Calculated properties

At the r2SCAN+rVV10 level, the reaction H2O(g) → OH* + H* (dissociative adsorption; OH goes to the Ga atom and H to the As atom) at two top atoms that face each other across a trough (bare Ga and bare As) on bare GaAs(110) surface (surface cell area 1.35 nm²) shows a O-Ga distance at the transition state (a bond that the reaction forms) of 1.91 Å, a H-As distance at the transition state (a bond that the reaction forms) of 1.63 Å, a O-H distance at the transition state (a bond that the reaction breaks) of 1.58 Å and a lower bound on the transition state's imaginary frequency of 507 cm-1.